Within DFT-LDA, an Ir-on-Ru substitution in RuCuGa4 (Pmmm) (1 in 4) is found to have a substitution energy of -0.5 eV.